Simulation summary

Formula; Space group; System; Functional; Result
I4Na2Pb; Cmmm; -2.4% biaxial strain in the (001) plane; r2SCAN; "maximum first-shell Na–neighbour separation r_max 3.229 Å; ε⊥ (normal to the (001) plane) 1.528 %"
K2Na2Te4Ti; C222; +1% biaxial strain in the (100) plane; HSE06; "maximum first-shell Na–neighbour separation r_max 3.064 Å; ε⊥ (normal to the (100) plane) -0.431 %"
Br4NaTl3; Cmmm; -; r2SCAN; maximum first-shell Na–neighbour separation r_max 3.128 Å
I4InK2Na; P2/m; +0.75% uniaxial strain along [010]; r2SCAN; "maximum first-shell Na–neighbour separation r_max 3.364 Å; average transverse strain -0.259 %"
CsNa2Bi; Pmmn; -1.5% uniaxial strain along [010]; HSE06; maximum first-shell Na–neighbour separation r_max 3.290 Å
double perovskite La2NaO6Ta; -; -2.4% biaxial strain in the (010) plane; r2SCAN; "maximum first-shell Na–neighbour separation r_max 2.357 Å; ε⊥ (normal to the (010) plane) 2.302 %"